Simulation summary

HSE06 predicts that trigonal TaSn₂PtTe₈ (#156) has a DOS near EF (about ±0.4 eV) of 0.314 states/eV per atom.
r²SCAN gives trigonal Sn₆GePb₅ (#156) a DOS near EF (about ±0.4 eV) of 0.216 states/eV per atom.
WC predicts that tetragonal ordered MgHf₀.₅Zr₀.₅RhGa (#115) (P4̄m2 ordered phase, 100% dissimilar pairs) has a DOS near EF (about ±0.4 eV) of 0.453 states/eV per atom.
GGA-PBEsol predicts that Ni5AgIn9 (P31m) (+2% biaxial strain in the (0001) plane, other dimensions held) has a DOS near EF (about ±0.4 eV) of 0.330 states/eV per atom and a mean biaxial stress (tension positive) of 4.212 GPa.
TPSS gives monoclinic ordered Ga₀.₅Al₀.₅As₀.₁₂₅P₀.₁₂₅Sb₀.₇₅ (#8) (under an applied pressure of 6 GPa) a DOS near EF (about ±0.4 eV) of 0.046 states/eV per atom.
r²SCAN gives monoclinic Pb₄Si₇C (#6) (cell parameters taken from Sn₄Si₇C) a DOS near EF (about ±0.4 eV) of 0.191 states/eV per atom.
GGA-PBEsol gives monoclinic Ru₃CoCu₆Al₂ (#8) (under uniaxial strain of +4.5% in the [010] direction, other dimensions fixed) a DOS near EF (about ±0.4 eV) of 0.735 states/eV per atom, a spin polarization around the Fermi energy of -21.68 %, a largest atomic spin magnetic moment of 1.661 Bohr magnetons and an applied uniaxial stress (σ > 0 for tension) of 12.04 GPa.
rSCAN predicts that trigonal ZrVN₂ (#156) ((0001) in-plane biaxial strain of +2%) has a DOS near EF (about ±0.4 eV) of 0.594 states/eV per atom.